DFT results

crystal; space group; measured; theory; remark; E_f [eV atom⁻¹]
Co2Pd8Ga; C2/m; -; BEEF-vdW; doubtful: it includes the strain energy of another functional's geometry; -0.1
monoclinic Cl6InY; No. 15; -; MACE-MPA-0+D3(BJ) (machine-learned potential); -; -1.9
triclinic C12H14N4O6Hg; No. 2; -; HSE06+D3(BJ); doubtful: it includes the strain energy of another functional's geometry; -0.4
LaPt2As; I-42d; -; OFR2; -; -0.8
cubic ordered Mg0.25Zn0.75Te; No. 215; -; PET-OMat-S (machine-learned potential); -; -0.6
tetragonal Al4CoCr3; No. 123; -; DFT (PBEsol); -; -0.1
rhombohedral BGaN2; No. 160; -; RPA@r²SCAN; -; -0.5
Cd6SeTe5; P3m1; -; hybrid DFT (HSE06); -; -0.6
tetragonal AlSe4SrTl; No. 125; -; DFT (r2SCAN); -; -1.2
orthorhombic CoCu4Ni3; No. 35; -; optB88-vdW; doubtful: it includes the strain energy of another functional's geometry; 0.1
Pb2CdBeSe4; P3m1; -; PET-OMat-S (machine-learned potential); -; -0.4
orthorhombic Cu2S3Sn; No. 71; Cu2S3Sn (phase not stated): formation enthalpy = -263.79 kJ/mol, or -0.45567 eV/atom (298 K, from measured reaction enthalpy plus reference data); DFT (PBEsol); -; -0.2
monoclinic CdHg4MgSe2Te4; No. 5; -; r²SCAN+rVV10; -; -0.4
triclinic AgAlBr3F; No. 1; -; DFT (r2SCAN); -; -1.6
orthorhombic InMg3Pb2Pd2Ru; No. 38; -; BEEF-vdW; -; -0.2
tetragonal NiPdSi; No. 129; -; RPA@r²SCAN; -; -0.6